Calculated properties

crystal, functional, N-H distance in the transition state (breaking bond) [Å], H-O distance in the transition state (forming bond) [Å], magnitude of the transition state's imaginary frequency (rigid slab) [cm-1], net Bader charge on the adsorbate in the transition state [e]
surface reaction NH₃(ads) + O(ads) → NH₂(ads) + OH(ads) on Hf/N-terminated HfN(100), rev-vdW-DF2, 1.31, 1.24, 948, -1.21